DFT results

At the transition-state theory on rev-vdW-DF2//r2SCAN+rVV10 level, the reaction O-H* + Hf(OtBu)4 → O-Hf(OtBu)3* + tBuOH (Hf(OtBu)4 = tetrakis(tert-butoxo)hafnium) at a full inhibitor layer of acetic acid (bound by AcOH + OH* → C2H3O2* + H2O; 3.4 per nm²), less one molecule per cell, on amorphous SiO2 with 4.1 OH per 100 Å² of surface (A = 1.45 nm², P = 10 Pa) (remark: not checked against measurements; an unconfirmed saddle; one patch of a glass that a learned potential made; the separated products may be too high; the slab has a lower form; with estimated vibrations) shows a base-10 logarithm of the per-site net rate in s⁻¹ at 150 °C, assuming no competing reactions of 0.3, a base-10 logarithm of the per-site net rate in s⁻¹ at 250 °C, assuming no competing reactions of -1.0 and a base-10 logarithm of the per-site net rate in s⁻¹ at 350 °C, assuming no competing reactions of -1.8.